Calculated properties

Crystal & Case & Method & Remark & Electron-impact ionization rate coefficient (Maxwellian electrons, kT = 2 eV) [m³/s] & Electron-impact ionization rate coefficient (Maxwellian electrons, kT = 3 eV) [m³/s] & Electron-impact ionization rate coefficient (Maxwellian electrons, kT = 5 eV) [m³/s] & Electron-impact ionization rate coefficient (Maxwellian electrons, kT = 10 eV) [m³/s] \\
\hline
gaseous RuOCl3 & name: trichlorooxoruthenium & binary-encounter-Bethe (BEB) theory on G0W0 levels//ωB97X-D3(BJ) & not checked against measurements & 2.9e-16 & 2.8e-15 & 2e-14 & 1.1e-13 \\